Simulation summary

Cd5Be2STe6 (Cm) / DFT-r2SCAN / V/N 30 Å3/atom
Fe6PtNi (Fm-3m), +1.5% (110) biaxial strain / DFT-PBEsol (remark: doubtful) / electronic density of states near the Fermi level (within about 0.2 eV) 1.100 states/eV per atom / spin polarization near the Fermi level -55.66 %